r²SCAN run on tetragonal BeCoTa4 (space group No. 97) finished: atomic volume = 15 Å³/atom
r²SCAN run on tetragonal SnPd6Sc (space group No. 123), (201) surface plane finished: WF = 4.5 eV
r²SCAN+rVV10 run on rock-salt indium(III) antimonide (space group No. 225), (311) surface plane finished: E_surf = 0.6 J m⁻²
r²SCAN+rVV10 run on Cs2Pb2Te3 (space group I213), (301) surface finished: E_surf = 0.2 J m⁻²